{"compound": "Ti5SSe5Te4", "space_group": "P3m1, no. 156", "method": "PBE", "remark": "doubtful: it includes the strain energy of another functional's geometry", "formation energy from the elements [eV atom⁻¹]": -0.98}
{"compound": "Na2Zn3GeAs4", "space_group": "C222", "method": "PET-OMat-S (machine-learned potential)", "formation energy from the elements [eV atom⁻¹]": -0.22}